{"compound": "one Sn atom on free-standing monolayer 1T-HfS2 with two S vacancies, one in each face and as close as they can be", "method": "RPBE on r2SCAN+rVV10 geometries", "remark": "the same calculation in r2SCAN+rVV10 missed its lab check; may not be converged", "binding energy at the global-minimum site with respect to the free atom, positive if bound [eV]": 2.34, "transition-state energy relative to the isolated atom, for passage through the sheet [eV]": -1.20, "energy at the global minimum site vs. adatom on the pristine sheet [eV]": -0.74, "energy difference between the penetration transition state and an adatom on the pristine sheet, positive if the transition state is higher [eV]": 0.40}